DFT results

Calculations on BaPdSn$_{2}$Si (barium palladium tin silicide) [I4mm, tetragonal] with DFT (r2SCAN) yield a shortest Pd–Si bond length of 2.41 Å, a shortest Pd–Sn bond length of 2.73 Å and a shortest Ba–Si bond length of 3.50 Å.